Calculated properties

Task: estimate the r²SCAN result for Hf4RhPd (space group #65).
Answer: G 64.5 GPa, E-modulus 169 GPa, Poisson's ratio 0.31, theoretical density 13.5 g cm⁻³, K 151 GPa and A_U 0.20

Q: What does r²SCAN give for Cd4Al6O12Te (space group #217)?
A: The G is 33.8 GPa, the E-modulus is 91.6 GPa, the Poisson's ratio is 0.36, the theoretical density is 4.27 g cm⁻³, the K is 107 GPa and the A_U is 0.31.

Q: What does r2SCAN+rVV10 give for Sr3Bi2Se6 (space group #166)?
A: The G is 24.2 GPa, the E-modulus is 60.3 GPa, the Poisson's ratio is 0.24, the theoretical density is 5.85 g cm⁻³, the K is 38.1 GPa and the A_U is 1.2.

Task: estimate the r²SCAN result for KLaO2 (space group R-3m).
Answer: G 38.5 GPa, E-modulus 97.9 GPa, Poisson's ratio 0.27, theoretical density 4.69 g cm⁻³, K 67.5 GPa and A_U 0.79
In experiments on it, the density is 4.72 g/cm³ (α-NaFeO2 type, X-ray density).

Task: estimate the r²SCAN result for CaHo2S4 (space group #62).
Answer: G 34.7 GPa, E-modulus 89.1 GPa, Poisson's ratio 0.28, theoretical density 5.05 g cm⁻³, K 68.7 GPa and A_U 0.57
As measured, it has a density of 5.1 g/cm³ (orthorhombic).

Task: estimate the r²SCAN result for Zr6ON5 (space group #12).
Answer: G 137 GPa, E-modulus 347 GPa, Poisson's ratio 0.27, theoretical density 7.25 g cm⁻³, K 248 GPa and A_U 0.52

Task: estimate the r²SCAN result for HoGa3 (space group #194).
Answer: G 54.0 GPa, E-modulus 132 GPa, Poisson's ratio 0.22, theoretical density 8.32 g cm⁻³, K 78.6 GPa and A_U 0.07
When HoGa3 (δ, β-PuAl3 type, P63/mmc) is measured, the density is 8.26 g/cm³ (X-ray diffraction).

Q: What does r²SCAN give for Ta2Co3Ru3 (space group #47)?
A: The G is 122 GPa, the E-modulus is 310 GPa, the Poisson's ratio is 0.27, the theoretical density is 13 g cm⁻³, the K is 228 GPa and the A_U is 0.83.